DFT-PBEsol predicts that ordered Mg<sub>0.4</sub>Zn<sub>0.6</sub>S<sub>0.6</sub>Se<sub>0.4</sub> in R3m has a bulk modulus of 63 GPa.
DFT-PBE gives Ga<sub>2</sub>Te<sub>3</sub> in Cc a bulk modulus of 20 GPa.